BPC2 (P222_1), (110) slab, 8.6 Å slab by HSE06@PBE -> ionization energy 5.3 eV
3R delafossite YCuO2, (11-20) slab, 3.5 Å slab by revPBE -> ionization energy 4.5 eV
Ba2LaNbO6 (barium lanthanum niobium oxide) (C2/m), (010) slab, 9.2 Å slab by DFT (PBE) -> ionization energy 5.0 eV
ZrGeO4 (zirconium orthogermanate) (Cmmm), (100) slab, 9.8 Å slab by DFT (PBE) -> ionization energy 7.4 eV
Sn3ZnO4 (tin zinc oxide) (Pmm2), two-dimensional structure, layer count 2 by HSE06@PBE (remark: doubtful) -> ionization energy 5.1 eV
GaN (gallium(III) nitride), (10-10) surface slab, ca. 11 Å thick, outermost gallium exchanged for scandium by DFT (PBEsol) -> ionization energy 3.6 eV
LiAuF6 (R-3), (10-10) surface, 4.3 Å film by DFT (PBE) -> ionization energy 7.4 eV
In3NAs2 (Imm2), (100) slab, 4.0 Å slab by DFT (PBE) -> ionization energy 5.2 eV
HfSSe (P3m1), two-dimensional structure, 1L by hybrid DFT (HSE06) -> ionization energy 6.2 eV
BiBr3 (bismuth tribromide) (P-31m), two-dimensional structure, 1L by PBE+D3(BJ) -> ionization energy 7.2 eV
ordered In0.5Al0.5P0.5As0.5 (R3m), (11-20) slab, 6.1 Å slab by DFT (PBE) -> ionization energy 5.4 eV
Sn2ZnO3 (tin zinc oxide) (C2/m), (100) slab, 13.3 Å slab by DFT (PBEsol) -> ionization energy 4.8 eV